DFT results

Compound, Symmetry, Theory, Remark, Result
BaFeCoP₂, #119, MACE-MPA-0 (machine-learned potential), -, softest optical mode frequency at q = 0 (negative if unstable) 106.3 cm⁻¹
Rb₂CdGeSe₄, #121, PET-OMat-S (machine-learned potential), -, ΔE_f -0.80 eV per atom
IrCu₃Ag₂, #164, HSE06, -, cell volume per atom 14.3 Å^3/atom
KCu3O2, P2, PBEsol, without LO-TO splitting, highest optical phonon frequency at Γ 684 cm⁻¹